First-principles data

- amorphous InGaZnO4 of low density (5.53 g/cm³), In atom (bonded to 5 O and 1 H; to 6 O without the defect; 1.99 Å from the defect) at an O vacancy holding one H (charge -1; as H on metal; the missing O was bonded to 3 In and 1 Ga; nearest metals Ga at 2.0 Å, In at 2.2 Å, In at 2.3 Å, In at 2.7 Å and In at 3.0 Å): LAK on r2SCAN geometries (remark: such values missed their lab check, which had only other elements; a learned potential made the glass; metals trap two of the electrons, and in HSE06 such forms are almost never as stable as charge +1) C_Q(¹¹⁵In) 105 MHz
- In2O3 (amorphous), In atom (with a share of the trapped electrons; neighbours O at 2.08, 2.13, 2.17 and 2.59 Å; nearest metal In at 2.89 Å; 1.43 Å from the defect) at an O vacancy holding one H (charge -1; as H on metal; the missing O was bonded to 3 In; nearest metals In at 1.4 Å, In at 1.9 Å, In at 2.3 Å, In at 3.1 Å and In at 3.8 Å): LAK on r2SCAN geometries (remark: such values missed their lab check, which had only other elements; a learned potential made the glass; metals trap two of the electrons, and in HSE06 such forms are almost never as stable as charge +1) C_Q(¹¹⁵In) 247 MHz, quadrupolar asymmetry 0.76
- amorphous oxide of In and Ga in the atomic ratio 3:1, In atom (bonded to 4 O; 2.87 Å from the defect) at an O vacancy (charge 0; the missing O was bonded to 2 In and 1 Ga; nearest metals Ga at 1.6 Å, In at 2.0 Å, In at 2.6 Å, In at 2.9 Å and In at 3.7 Å): HSE06 on r2SCAN geometries (remark: such values missed their lab check, which had only other elements; a learned potential made the glass) C_Q(¹¹⁵In) -287 MHz
- non-crystalline In–Ga–Zn oxide with [In]:[Ga]:[Zn] = 4:1:1, In atom (bonded to 6 O; 3.13 Å from the defect) at interstitial H (charge +1; as a hydroxyl; nearest metals In at 2.7 Å, In at 2.7 Å, In at 2.8 Å, In at 3.0 Å and In at 3.1 Å): LAK on r2SCAN geometries (remark: such values missed their lab check, which had only other elements; a learned potential made the glass; the structure isn't a minimum in HSE06; includes a lasting rearrangement of the glass) C_Q(¹¹⁵In) 170 MHz